DFT results

α-cristobalite SiO2(101) with 4.9 single silanols per nm², O atom (in C4H13N2O3Si; bonded to H and O; accepting an H bond from O, donating an H bond to O) of the adsorbed product of the step O-SiH(NMe2)2* + O3 → O-Si(NMe2)2(OOOH)* (earlier: SiH(NMe2)3 binds at O-H and loses NMe2 as HNMe2), coverage 0.61 per nm² by r²SCAN ΔSCF on r²SCAN+rVV10 geometries (remark: its lab check passed, but had no case like this; the product may have lower forms) -> initial-state O 1s chemical shift referenced to the substrate signal 2.02 eV
bixbyite In2O3, carbon atom occupying an oxygen lattice site neighboring a molybdenum atom occupying an indium lattice site, charge +3, on the In site with 6 O at 2.18 Å, atom: O with 1 C at 1.34 Å and 2 In at 2.19 to 2.45 Å, 1.3 Å from the defect by r²SCAN ΔSCF (remark: such values missed their lab check) -> initial-state term of ΔE_B(O 1s) (defective minus perfect crystal) 3.24 eV
SiO2 on Si(001) under 1.5% in-plane biaxial tension, O atom (bonded to 2 Si at 1.62 to 1.69 Å with an angle of 154°; 2.2 Å from the defect's centre; 1.9 Å into the Si from the interface) at a Si vacancy (charge -1; spin moment 1 μB; 2.1 Å into the Si from the interface) in a stack by PBEsol ΔSCF on HSE06 geometries (remark: atoms' shifts narrowly missed their lab check; one small model of the interface; atoms move off their sites) -> initial-state part of the defect-induced O 1s BE shift (same atom, with vs. without the defect) -0.76 eV, final-state (screening) contribution to the O 1s binding energy shift relative to the same atom in the defect-free structure -0.16 eV
H/Si(110) (1 ML, one H on each top Si), O atom (bonded to Ru, and to Si of the surface; one of 2 alike) of intact adsorbed RuO4, at a coverage of 0.80/nm² by r²SCAN ΔSCF on r²SCAN+rVV10 geometries (remark: not checked against measurements; at best metastable, as a reacted form is lower; a bond of the surface opens) -> initial-state component of the O 1s binding energy shift with respect to O bound to Ru in gaseous RuO4 -1.93 eV
bare (101) surface of anatase TiO2, O atom (bonded to Ru; one of 2 alike) of intact adsorbed RuO4, at a coverage of 0.86/nm² by r²SCAN ΔSCF on r²SCAN+rVV10 geometries (remark: its lab check passed, but had no case like this) -> initial-state O 1s chemical shift referenced to the substrate signal 2.74 eV